Calculated properties

Calculations on a neutral O vacancy defect in Lu2PdO4 (space group P2_1/c) with r2SCAN meta-GGA yield a change in net spin moment caused by a single vacancy of 0.00 μB.
Calculations on a neutral Te vacancy defect in Cu2ScTe3 (space group C2/m) with r²SCAN+rVV10 yield a change in net spin moment caused by a single vacancy of 0.00 μB.
With r2SCAN meta-GGA, we obtain for a neutral N vacancy defect in Ca5Ti2N6 (space group C2/c) a change in net spin moment caused by a single vacancy of 1 μB.
Calculations on a neutral O vacancy in wolframite-type MgMoO4 (space group P2/c) with r²SCAN+U yield a change in net spin moment caused by a single vacancy of 2 μB.
With r2SCAN meta-GGA, we obtain for a neutral Nb vacancy defect in ilmenite-type LiNbO3 (space group R-3) a change in net spin moment caused by a single vacancy of 1 μB.
With r²SCAN+U, we obtain for a neutral O vacancy in Cu2NiSiO5 (space group C2/m) a change in net spin moment caused by a single vacancy of 2 μB.
With r2SCAN meta-GGA, we obtain for a neutral O vacancy in BiAuO2 (space group P21/m) a change in net spin moment caused by a single vacancy of 0.00 μB.
Calculations on a neutral Ag vacancy defect in Ag2GaBS4 (space group I-4) with r2SCAN meta-GGA yield a change in net spin moment caused by a single vacancy of 0.00 μB.